Task: estimate the HSE06 result for Al on La's site next to Zr on La's site in hexagonal La2O3 (P-3m1) (charge 0, spin 1/2, about Cs symmetry, nucleus: La with 7 O at 2.39 to 2.74 Å, 3.54 Å from the atom with the most spin, mean of 2 alike) (remark: this charge is never the stable one).
Answer: spin-up minus spin-down electron count in the atom's Voronoi cell 0.043 electrons, local p-channel spin population (PAW-sphere projection) 0.002 electrons, atomic d spin population ρ<sub>d</sub> (PAW sphere) 0.015 electrons and atomic f spin population ρ<sub>f</sub> (PAW sphere) 0.005 electrons

Task: estimate the r2SCAN on HSE06 geometries result for Zr on Hf's site next to a vacancy of O in HfO2 (Pca21) (charge -1, spin 1/2, on the O site with 4 Hf at a mean 2.18 Å, about C1 symmetry, nucleus: Hf with 6 O at 2.05 to 2.22 Å, 3.22 Å from the atom with the most spin) (remark: the electron may be partly the host's own).
Answer: spin-up minus spin-down electron count in the atom's Voronoi cell 0.084 electrons

Q: What does PBEsol on HSE06 geometries give for Cl on O's site next to Ta on Zr's site in monoclinic ZrO2 (P21/c) (charge +1, spin 1/2, on the O site with 3 Zr at a mean 2.09 Å, about C1 symmetry, nucleus: Ta with 6 O at 2.03 to 2.20 Å and 1 Cl at 2.37 Å, part of the defect and with the most spin)?
A: The spin-up minus spin-down electron count in the atom's Voronoi cell is 0.489 electrons.

Q: What does DD-PBE0 on HSE06 geometries give for Cu<sub>Ge</sub> in Ge (at the measured lattice, charge -1, spin 1, about C3v symmetry, nucleus: Ge with 1 Cu at 2.35 Å and 3 Ge at 2.44 to 2.46 Å, 2.35 Å from the atom with the most spin, mean of 3 alike) (remark: the ground state is unsure; probably depends on the cell's size; sensitive to the k-mesh)?
A: The spin-up minus spin-down electron count in the atom's Voronoi cell is 0.141 electrons.

Task: estimate the DD-PBE0 on HSE06 geometries result for Cr on Ga's site in zinc-blende GaAs (F-43m) (charge 0, spin 3/2, about C3v symmetry, nucleus: As with 4 Ga at 2.45 Å, 6.25 Å from the atom with the most spin, mean of 3 alike).
Answer: spin-up minus spin-down electron count in the atom's Voronoi cell 0.001 electrons

Task: estimate the r2SCAN on HSE06 geometries result for Ni<sub>Si</sub> in zinc-blende Si<sub>0.5</sub>Ge<sub>0.5</sub> (an ordered alloy, charge +1, spin 1/2, about C3v symmetry, nucleus: Ge with 1 Ni at 2.34 Å and 3 Si at 2.39 to 2.43 Å, 2.34 Å from the atom with the most spin, mean of 3 alike) (remark: sensitive to the k-mesh).
Answer: spin-up minus spin-down electron count in the atom's Voronoi cell 0.025 electrons

Q: What does HSE06 give for the Y<sub>Zr</sub>–C<sub>O</sub> center in ordered Hf<sub>0.5</sub>Zr<sub>0.5</sub>O<sub>2</sub> (Pc) (polar orthorhombic phase, Hf and Zr in alternate (001) planes, charge +2, spin 1/2, on the O site with 2 Hf and 2 Zr at a mean 2.19 Å, about C1 symmetry, nucleus: Hf with 7 O at 2.03 to 2.27 Å, 3.23 Å from the atom with the most spin)?
A: The spin-up minus spin-down electron count in the atom's Voronoi cell is 0.011 electrons, the s-orbital spin population in the atom's PAW sphere is 0.001 electrons, the local p-channel spin population (PAW-sphere projection) is 0.001 electrons and the atomic d spin population ρ<sub>d</sub> (PAW sphere) is 0.009 electrons.

Task: estimate the PBEsol on HSE06 geometries result for the F<sub>i</sub>–Ti<sub>Si</sub> center in 4H-SiC (4H polytype, charge 0, spin 1/2, on the quasi-cubic site of Si, about Cs symmetry, nucleus: F with 1 C at 1.43 Å and 1 Ti at 1.87 Å, part of the defect, 1.87 Å from the atom with the most spin) (remark: this charge is never the stable one).
Answer: spin-up minus spin-down electron count in the atom's Voronoi cell 0.013 electrons

Q: What does DD-PBE0 on HSE06 geometries give for S on Si's site next to Zn on Si's site in diamond cubic Si (Fd-3m) (charge +1, spin 1/2, about Cs symmetry, nucleus: Si with 3 Si at 2.33 to 2.35 Å and 1 Zn at 2.34 Å, 3.97 Å from the atom with the most spin) (remark: probably depends on the cell's size)?
A: The spin-up minus spin-down electron count in the atom's Voronoi cell is 0.008 electrons.

Task: estimate the HSE06 result for B on Si's site next to Hf on Si's site in β-Si3N4 (P63/m) (charge 0, spin 1/2, about Cs symmetry, nucleus: Si with 4 N at 1.69 to 1.76 Å, 1.76 Å from the atom with the most spin).
Answer: spin-up minus spin-down electron count in the atom's Voronoi cell 0.007 electrons, s-orbital spin population in the atom's PAW sphere -0.003 electrons, local p-channel spin population (PAW-sphere projection) -0.006 electrons and atomic d spin population ρ<sub>d</sub> (PAW sphere) 0.007 electrons

Task: estimate the r2SCAN on HSE06 geometries result for the F<sub>N</sub>–F<sub>N</sub> center in GaN (charge +1, spin 1/2, about C1 symmetry, nucleus: N with 4 Ga at 1.94 to 1.95 Å, 1.95 Å from the atom with the most spin) (remark: this charge is never the stable one).
Answer: spin-up minus spin-down electron count in the atom's Voronoi cell 0.074 electrons

Task: estimate the PBEsol on HSE06 geometries result for Tc<sub>Sn</sub> in rutile SnO<sub>2</sub> (charge +2, spin 1/2, about D2h symmetry, nucleus: Tc with 6 O at 1.89 to 1.93 Å, part of the defect and with the most spin).
Answer: spin-up minus spin-down electron count in the atom's Voronoi cell 0.723 electrons

Q: What does HSE06 give for Si<sub>P</sub> in InP (charge 0, spin 1/2, about Cs symmetry, nucleus: In with 3 P at 2.54 to 2.56 Å and 1 Si at 2.65 Å, 2.65 Å from the atom with the most spin) (remark: sensitive to the k-mesh)?
A: The spin-up minus spin-down electron count in the atom's Voronoi cell is 0.090 electrons, the s-orbital spin population in the atom's PAW sphere is 0.004 electrons, the local p-channel spin population (PAW-sphere projection) is 0.101 electrons and the atomic d spin population ρ<sub>d</sub> (PAW sphere) is 0.019 electrons.

Task: estimate the DD-PBE0 on HSE06 geometries result for Cr on Ti's site in rutile TiO2 (P42/mnm) (charge 0, spin 1, about C2 symmetry, nucleus: Ti with 6 O at 1.85 to 2.09 Å, 3.55 Å from the atom with the most spin, mean of 2 alike).
Answer: spin-up minus spin-down electron count in the atom's Voronoi cell 0.010 electrons

Task: estimate the PBEsol on HSE06 geometries result for Mn<sub>Ga</sub> in GaP (charge 0, spin 2, about C3v symmetry, nucleus: P with 4 Ga at 2.36 Å, 5.98 Å from the atom with the most spin, mean of 3 alike).
Answer: spin-up minus spin-down electron count in the atom's Voronoi cell -0.013 electrons

Q: What does PBEsol on HSE06 geometries give for the Sc<sub>Al</sub>–Hf<sub>Al</sub> center in AlN (charge -1, spin 1, about Cs symmetry, nucleus: Hf with 5 N at 2.05 to 2.79 Å, part of the defect and with the most spin)?
A: The spin-up minus spin-down electron count in the atom's Voronoi cell is 0.607 electrons.

Task: estimate the r2SCAN on HSE06 geometries result for Cu<sub>Hf</sub> in HfSiO<sub>4</sub> (I4<sub>1</sub>/amd) (charge +1, spin 2, about C1 symmetry, nucleus: O with 1 Si at 1.63 Å, 1 Cu at 1.97 Å and 1 Hf at 2.28 Å, 1.97 Å from the atom with the most spin) (remark: a lower, rearranged state exists).
Answer: spin-up minus spin-down electron count in the atom's Voronoi cell 0.143 electrons

Q: What does PBEsol on HSE06 geometries give for vanadium (V, which isn't a vacancy) on B's site in BN (F-43m) (charge -1, spin 3/2, about C3v symmetry, nucleus: V with 4 N at 1.85 to 1.86 Å, part of the defect and with the most spin)?
A: The spin-up minus spin-down electron count in the atom's Voronoi cell is 1.998 electrons.

Q: What does DD-PBE0 on HSE06 geometries give for Fe on Y's site in cubic Y2O3 (Ia-3) (charge +1, spin 2, on the Y site with 6 O at a mean 2.28 Å, about Ci symmetry, nucleus: Y with 6 O at 2.23 to 2.33 Å, 4.01 Å from the atom with the most spin, mean of 2 alike)?
A: The spin-up minus spin-down electron count in the atom's Voronoi cell is 0.002 electrons.

Task: estimate the r2SCAN on HSE06 geometries result for the Hf<sub>Al</sub>–F<sub>O</sub> center in alpha-Al<sub>2</sub>O<sub>3</sub> (R-3c) (charge +1, spin 1/2, about C1 symmetry, nucleus: F with 2 Al at 1.77 to 1.96 Å and 1 Hf at 2.10 Å, part of the defect, 2.1 Å from the atom with the most spin).
Answer: spin-up minus spin-down electron count in the atom's Voronoi cell 0.102 electrons